Computed values

- Cl diffusion along the Σ3 (112)[1-10] symmetric tilt grain boundary in fcc Ir: DFT-PBEsol (remark: the same calculation in r2SCAN missed its lab check) segregation energy from the Ir lattice interior, most stable bulk site as reference (negative = stable segregation) -1.61 eV